First-principles data

## Cu3Au-type VPt3, Mg_{Pt}, 16.7% Mg
AM05 results
density of states within about 0.4 eV of the Fermi level: 0.948 states/eV per atom
spin polarisation near the Fermi level: 71.59 %
net spin moment of the cell: 4.056 μB
largest spin moment on one atom: 1.766 μB

## Pt4NiAg (space group P4/mmm), (101) surface, 8.0 Å film
PBEsol results
density of states within about 0.2 eV of the Fermi level: 1.456 states/eV per atom
spin polarisation near the Fermi level: -28.83 %
largest spin moment on one atom: 0.851 μB

## (11-20)-oriented ScAg2InO4 surface (space group #164), 8.1 Å film
HSE06 results
calculated smallest direct gap: 2.268 eV

## (010)-oriented Ag2SiTe3 surface (space group #44), 19.4 Å film
r2SCAN results
mean distance to the nearest neighbour: 2.596 Å
distance between the film's outermost nuclei: 17.45 Å
shortest distance between two atoms: 2.458 Å

## HfCrN (space group P4/nmm), Fe substituting for Cr, 1 in 8
HSE06 results
remark: doubtful
net spin moment of the cell: 3.387 μB
largest spin moment on one atom: 3.280 μB

## La3Fe2N3P2 (space group I4/mmm), (100) surface, 3.8 Å film
r2SCAN results
work function: 2.5 eV

## ZrTiPt2Si2 (space group #115), Ga_{Si} (site 2 of 2), 1 in 8
DD-r2SCANH results
calculated widest gap near the Fermi level: 1.291 eV
calculated gap between filled and empty levels: 0.000 eV

## Hf2TiCu4Si4 (space group C2/m), neutral Cu vacancy, 33-atom cell, from the pure elements
PET-OMat-S (machine-learned potential) results
formation energy: 0.8 eV

## Mg2La3Pt2AuIn (space group Amm2), neutral La interstitial, 36-atom cell, from the pure elements
r2SCAN+SOC results
remark: doubtful: it includes the strain energy of another functional's geometry
formation energy: 3.0 eV

## Zr5Pb3Te (space group P63/mcm)
HSE06 results
density of states within about 0.4 eV of the Fermi level: 0.355 states/eV per atom

## (100)-oriented FrLiMgTe2 surface (space group #119), 11.5 Å film
r2SCAN results
remark: doubtful: the cells may differ in a second way, such as a distortion that only some of them made, so their differences needn't come from the stated change
electron affinity: 2.6 eV

## GeSi4 (space group #88), P_{Ge}, 1 in 8
HSE06 results
calculated widest gap near the Fermi level: 1.082 eV
calculated gap between filled and empty levels: 0.000 eV
measured: Si0.8Ge0.2 (alloy, amorphous): optical gap 1.62 eV (film, hydrogenated (a-Si1-xGex:H), glow discharge)

## HfAgCu4 (space group #216)
r2SCAN results
density of states within about 0.4 eV of the Fermi level: 0.422 states/eV per atom

## Ba2CuN2 (space group #139), O_{i}[0], 25-atom cell, from the pure elements
PBEsol results
formation energy: -1.8 eV

## CrI3, Mn substituting for Cr in a sheet, 1 in 8
TPSS results
calculated widest gap near the Fermi level: 1.005 eV
calculated gap between filled and empty levels: 0.000 eV

## SnGe2Si2 (space group #44)
r2SCAN results
calculated widest gap near the Fermi level: 0.218 eV
calculated gap between filled and empty levels: 0.218 eV

## Ti4SiBi2, (101)-oriented slab, about 9 Å thick (on the ordered crystal's own axes), with Zr for the outermost Ti
PBEsol results
mean distance to the nearest neighbour: 2.614 Å
height between the outermost atoms: 7.879 Å
distance from a replaced site to the nearest atom of the rest of the film: 2.586 Å

## Sc3AlO (space group #221), Ga_{Al}, 1 in 8
HISS results
density of states within about 0.4 eV of the Fermi level: 0.574 states/eV per atom

## K2ZrTaO6 (space group #225), V_{K}[0], 30-atom cell
PBEsol results
density of states within about 0.4 eV of the Fermi level: 0.572 states/eV per atom

## Cu2GeTe3 (space group Cm), Pd substituting for Cu, 1 in 10
r2SCAN results
lattice constant a: 7.342 Å
lattice constant b: 12.69 Å
lattice constant c: 4.268 Å
mean distance from the doped site to its 4 nearest neighbours: 2.604 Å
change in volume per atom: 0.472 %

## Ba2CuO3 (space group #71), Bi_{Cu}, 11.1% Bi
r2SCAN+SOC results
remark: doubtful: the cells may differ in a second way, such as a distortion that only some of them made, so their differences needn't come from the stated change
density of states within about 0.4 eV of the Fermi level: 0.141 states/eV per atom

## Sr4SSe3 (space group P2/c), neutral Sr vacancy (next to 1 S and 5 Se), 32-atom cell
HSE06 results
remark: doubtful: the moment doesn't fit the electron count, so bands are partly filled on this k-mesh
calculated widest gap near the Fermi level: 2.952 eV
calculated gap between filled and empty levels: 0.000 eV
net spin moment of the cell: 0.500 μB
largest spin moment on one atom: 0.281 μB

## Pb4Sn2Te3Se3 (space group #12)
HSE06 results
calculated band gap: 0.5 eV

## YCu4Zn2 (space group I4/mmm), (101) surface, 3.9 Å film
r2SCAN results
density of states within about 0.2 eV of the Fermi level: 0.550 states/eV per atom